r²SCAN gives Cu at the Σ9 (114)[1-10] symmetric tilt grain boundary in bcc W (substituting on the most compressed W site, one solute atom per 0.85 nm²) (remark: this method missed its lab check) an E_seg relative to a substitutional site in bulk W (negative if bound) of -1.26 eV. r²SCAN predicts that Ru at the coincidence-site interface joining W(001) to TiN(001) (one solute atom per 0.80 nm², with TiN strained -0.2% and -0.2% to fit a 8:9 surface-cell match at 45° rotation) (remark: not checked against measurements; an idealized interface, with no sites tried inside the TiN) has an E_seg at the most favorable segregation site, relative to a substitutional site in bulk W (negative if bound) of -1.84 eV.